First-principles data

When the (114) surface of RuZn₃ (I4/mmm, no. 139) (terminated by RuZn₃ over RuZn₃) is calculated with r2SCAN, the perpendicular relaxation of the outermost ruthenium atoms away from the slab's central plane is -0.21 Å. When the (101) surface of V₃Zn₂ (I4/mmm, no. 139) (terminated by Zn over V) is calculated with r2SCAN, the perpendicular relaxation of the outermost zinc atoms away from the slab's central plane is -0.05 Å.